Computed values

compound, symmetry, case, measured, functional, calculated lowest direct bandgap [eV]
VCoSi, No. 216, +2% biaxial strain in the (001) plane, -, GW (G0W0@PBE), 1.561
ordered SrHf₀.₅Zr₀.₅O₃, No. 83, -, -, DFT-LDA, 3.519
LaLuAl2O6, R32, -, -, DFT (PBE), 5.023
tetragonal BiOI, P4/nmm, -, "smallest direct gap 1.94 eV (298 K, optical absorption)", GW (G0W0@PBE), 2.744
BiInSe₂Te, -, "2D form, +1% biaxial strain in its plane", -, DFT (PBEsol), 1.092
ordered Ge₁.₅Sn₁.₅N₄, No. 9, -, -, hybrid DFT (HSE06), 2.291
ordered Sn₀.₅Si₀.₅O₂, No. 65, -, -, GW (G0W0@PBE), 4.409
LiBiV₄O₁₂, No. 2, at 2.5 GPa, -, DFT-LDA, 1.411
ordered In₀.₅Ga₀.₃₇₅Al₀.₁₂₅N, No. 6, "+2% biaxial strain in the (001) plane, other dimensions held", -, DFT (PBE), 0.407
ordered In₀.₂₅Sc₀.₂₅Al₀.₅N, No. 156, at 9 GPa, -, DFT (PBE), 1.732
Sc2AlN3, P-3m1, +2% uniaxial strain along [11-20], -, hybrid DFT (HSE06), 2.474
K4PbTe3, I4/mcm, -, -, PBE0, 2.209
Li₂SbNbO₆, No. 38, -, -, AM05, 1.519
HfSn3O8, I-42m, -, -, DFT (PBEsol), 1.908
Lu2Ge2O5, P-3m1, -, -, DFT (PBE), 1.044
ScPb₂TaO₆, No. 38, -, -, HSEsol, 3.876